Computed values

PBE run on Zr2Mo (space group Fmmm) finished: average volume per atom = 20 Å³ per atom